Simulation summary

With r2SCAN+rVV10, we obtain for Y4SiTe2S [P2/m] a colour CIELAB (L*) of 63, a colour CIELAB (a*) of 2, a colour CIELAB (b*) of 2 and a colour CIELAB (C*) of 3.

Calculations on WNb6Ta [Amm2, orthorhombic] with DFT-r2SCAN yield a colour CIELAB (L*) of 78, a colour CIELAB (a*) of 1, a colour CIELAB (b*) of -1 and a colour CIELAB (C*) of 2.

Calculations on IrLaCa2 [Cmcm, orthorhombic] with r2SCAN+rVV10 yield a colour CIELAB (L*) of 75, a colour CIELAB (a*) of 2, a colour CIELAB (b*) of 5 and a colour CIELAB (C*) of 6.

Calculations on AlMnCo2 [P4/mmm, tetragonal] with DFT-r2SCAN yield a colour CIELAB (L*) of 74, a colour CIELAB (a*) of 3, a colour CIELAB (b*) of -4 and a colour CIELAB (C*) of 4.

With DFT-r2SCAN, we obtain for PdY6Se5 [C2/m, monoclinic] a colour CIELAB (L*) of 68, a colour CIELAB (a*) of 11, a colour CIELAB (b*) of 25 and a colour CIELAB (C*) of 27.

With DFT-r2SCAN, we obtain for Ag5PtPd2 [Pbam, orthorhombic] a colour CIELAB (L*) of 79, a colour CIELAB (a*) of 2, a colour CIELAB (b*) of 6 and a colour CIELAB (C*) of 6.

With DFT-r2SCAN, we obtain for Pd3Ca [Pm-3m, cubic] a colour CIELAB (L*) of 76, a colour CIELAB (a*) of -4, a colour CIELAB (b*) of 5 and a colour CIELAB (C*) of 6.

Calculations on Ti5SiSb3 [P63/mcm] with DFT-r2SCAN yield a colour CIELAB (L*) of 74, a colour CIELAB (a*) of 0.00, a colour CIELAB (b*) of 2 and a colour CIELAB (C*) of 2.

With DFT-r2SCAN, we obtain for MgNiB4 [Cmmm] a colour CIELAB (L*) of 70, a colour CIELAB (a*) of -1, a colour CIELAB (b*) of 1 and a colour CIELAB (C*) of 2.

Calculations on Zn2AgMg4Ba [R-3m, rhombohedral] with DFT-r2SCAN yield a colour CIELAB (L*) of 88, a colour CIELAB (a*) of -2, a colour CIELAB (b*) of 1 and a colour CIELAB (C*) of 2.

Calculations on NiNb2Ge2 [C2/m, monoclinic] with DFT-r2SCAN yield a colour CIELAB (L*) of 77, a colour CIELAB (a*) of 2, a colour CIELAB (b*) of 3 and a colour CIELAB (C*) of 3.

With r2SCAN+rVV10, we obtain for Sc5SbTe4 [I4/m] a colour CIELAB (L*) of 57, a colour CIELAB (a*) of 2, a colour CIELAB (b*) of -8 and a colour CIELAB (C*) of 8.

With DFT-r2SCAN, we obtain for Sc4InC2Bi [P-6m2, hexagonal] a colour CIELAB (L*) of 75, a colour CIELAB (a*) of -2, a colour CIELAB (b*) of 8 and a colour CIELAB (C*) of 8.

With DFT-r2SCAN, we obtain for Ca5CuGa4 [P4/mmm] a colour CIELAB (L*) of 84, a colour CIELAB (a*) of 1, a colour CIELAB (b*) of 13 and a colour CIELAB (C*) of 13.

With DFT-r2SCAN, we obtain for Th2Pd [I4/mcm] a colour CIELAB (L*) of 88, a colour CIELAB (a*) of -1, a colour CIELAB (b*) of 3 and a colour CIELAB (C*) of 3.

With DFT-r2SCAN, we obtain for AlRhCaSi2 [I-4m2, tetragonal] a colour CIELAB (L*) of 75, a colour CIELAB (a*) of 2, a colour CIELAB (b*) of 4 and a colour CIELAB (C*) of 4.

Calculations on Ni3Ca2 [Cmce, orthorhombic] with DFT-r2SCAN yield a colour CIELAB (L*) of 79, a colour CIELAB (a*) of 1, a colour CIELAB (b*) of 1 and a colour CIELAB (C*) of 2.

Calculations on Cu5Pt6Sc [P2/m, monoclinic] with DFT-r2SCAN yield a colour CIELAB (L*) of 80, a colour CIELAB (a*) of 3, a colour CIELAB (b*) of 3 and a colour CIELAB (C*) of 5.

Calculations on La5Sn3N [P63/mcm] with DFT-r2SCAN yield a colour CIELAB (L*) of 73, a colour CIELAB (a*) of -4, a colour CIELAB (b*) of 1 and a colour CIELAB (C*) of 4.

Calculations on Sn3Nb12Sb [Pmmm, orthorhombic] with DFT-r2SCAN yield a colour CIELAB (L*) of 79, a colour CIELAB (a*) of 1, a colour CIELAB (b*) of 1 and a colour CIELAB (C*) of 2.

Calculations on ZnAgSr2 [Fm-3m, cubic] with DFT-r2SCAN yield a colour CIELAB (L*) of 69, a colour CIELAB (a*) of 13, a colour CIELAB (b*) of -10 and a colour CIELAB (C*) of 16.

With DFT-r2SCAN, we obtain for Sr2MgPt4Zn3 [P-4m2] a colour CIELAB (L*) of 82, a colour CIELAB (a*) of -1, a colour CIELAB (b*) of 9 and a colour CIELAB (C*) of 9.

With DFT-r2SCAN, we obtain for Ni3Te2 [Ibam, orthorhombic] a colour CIELAB (L*) of 79, a colour CIELAB (a*) of 3, a colour CIELAB (b*) of 7 and a colour CIELAB (C*) of 8.

With DFT-r2SCAN, we obtain for AuPt3B [R-3m, rhombohedral] a colour CIELAB (L*) of 79, a colour CIELAB (a*) of 2, a colour CIELAB (b*) of 8 and a colour CIELAB (C*) of 9.